Calculated properties

Task: estimate the HSE06 result for iridium incorporated on the aluminum sublattice in sapphire (Al<sub>2</sub>O<sub>3</sub>) (charge +1, spin 1/2, about C3 symmetry, nucleus: O with 4 Al at 1.85 to 1.97 Å, 4.38 Å from the atom with the most spin, mean of 3 alike).
Answer: ¹⁷O isotropic hyperfine coupling constant -1.44 MHz, A<sub>dip</sub>(¹⁷O) (A∥ = A<sub>iso</sub> + 2A_dip) -0.55 MHz, e²qQ/h for ¹⁷O 2.34 MHz, EFG asymmetry parameter η 0.39, local spin population from Voronoi analysis 0.002 electrons and net p-electron spin within the atom's projector augmented-wave sphere 0.002 electrons

Q: What does HSE06 give for technetium incorporated on the hafnium sublattice in monoclinic HfO<sub>2</sub> (charge 0, spin 3/2, about C1 symmetry, nucleus: O with 1 Tc at 2.13 Å and 3 Hf at 2.15 to 2.27 Å, 2.13 Å from the atom with the most spin)?
A: The ¹⁷O isotropic hyperfine coupling constant is -3.69 MHz, the A<sub>dip</sub>(¹⁷O) (A∥ = A<sub>iso</sub> + 2A_dip) is 1.75 MHz, the e²qQ/h for ¹⁷O is -1.87 MHz, the EFG asymmetry parameter η is 0.33, the local spin population from Voronoi analysis is 0.057 electrons and the s contribution to the site's PAW-sphere spin magnetisation is 0.001 electrons.